Simulation summary

When CaMgLa2Ga8 (P-4m2) (1/1 superlattice) is calculated with HSE12, the DOS within ~0.4 eV of EF is 0.427 states/eV per atom.

We ran HSE06 hybrid DFT on TaMoIrRh (Pmmm) and found that its DOS within ~0.4 eV of EF is 0.571 states/eV per atom.

We ran r2SCAN meta-GGA on Ti3Pb (Pm-3n) (remark: doubtful: the cells may be in different spin or electronic states, so their differences needn't come from the stated change) and found that its DOS within ~0.4 eV of EF is 0.792 states/eV per atom.

When CuPdAu2Ni2Sn4 (P3m1) (1/1 superlattice) is calculated with optPBE-vdW, the DOS within ~0.4 eV of EF is 0.353 states/eV per atom.

We ran DFT (PBEsol) on Rh3Sn (Pm-3m) and found that its DOS within ~0.4 eV of EF is 1.115 states/eV per atom.

When RuO2 (P42/mnm) is calculated with WC, the DOS within ~0.4 eV of EF is 0.696 states/eV per atom, the G_Hill is 92.61 GPa, the E_VRH is 250.9 GPa, the elastic constant C11 is 313.2 GPa, the elastic constant C12 is 276.9 GPa and the elastic constant C13 is 221.6 GPa.

We ran r2SCAN meta-GGA on Nb2Te2S (C2/m) and found that its DOS within ~0.4 eV of EF is 0.335 states/eV per atom.

We ran DFT-LDA on Mg2TiVIr2Zn2 (Pmn21) (2/2 superlattice) and found that its DOS within ~0.4 eV of EF is 0.602 states/eV per atom, its G_Hill is 51.31 GPa, its E_VRH is 139.7 GPa, its isotropic Poisson ratio (VRH) is 0.361, its longitudinal wave velocity of the polycrystalline aggregate is 4.911 km s⁻¹ and its speed of sound (shear waves, polycrystal) is 2.290 km s⁻¹.